Simulation summary

* Sc4Sb2O (I4/mmm): r²SCAN bulk modulus 90 GPa